trigonal Ni2Al3 (P-3m1), vacancy-assisted Si migration, substituting for Ni, as a complex with a vacant Ni site by optB86b-vdW on r2SCAN geometries (remark: the same calculation in r2SCAN missed its lab check; the whole cell distorts, so it may depend on the cell's size; an upper bound) => activation energy of diffusion at a fixed vacancy concentration 2.46 eV